Simulation summary

formula, system, method, remark, result
body-centered cubic Li, -, HSE06 hybrid DFT, not checked against measurements, Fermi surface area (both spin channels included) 31.6 Å⁻²; v_F (Fermi-surface average) 10.4 ×10⁵ m/s; N(E_F) 0.398 states/(eV atom)
gas-phase ion-pair dissociation e⁻ + TaCl3Br2 → TaCl2Br2⁺ + Cl⁻ + e⁻, -, B2GP-PLYP-D3(BJ)//ωB97X-D3(BJ), not checked against measurements, thermochemical threshold E_th(0 K) 7.05 eV
"OH-terminated m-HfO2(-111) (terminal OH: 2.3 nm⁻², bridging OH: 2.3 nm⁻²)", "surface Hf atom (bonded to 6 O, and to N of the adsorbate; 1.8 Å below the adsorbate-free surface's top heavy atom; one of 2 alike) beside the adsorbed product of the step O-H* + HfCp(NMe2)3 → O-Hf(C5H5)(NMe2)2* + HNMe2, adsorbed at a surface density of 0.76 × 10¹⁴ per cm²", r2SCAN+rVV10, the product may have lower forms, distance from Hf to its nearest bonded O neighbour 2.10 Å; longest Hf–O bond length 2.26 Å; surface–adsorbate Hf–N bond length 2.36 Å
atomic O adsorbed on clean Rh(111), adsorbate surface density 1.01 × 10¹⁸ m⁻², r2SCAN+rVV10, -, net charge of the adsorbed species by Bader partitioning -0.79 e; work function shift upon adsorption 0.13 eV; absolute Hirshfeld spin moment of the adsorbate 0.00 μ_B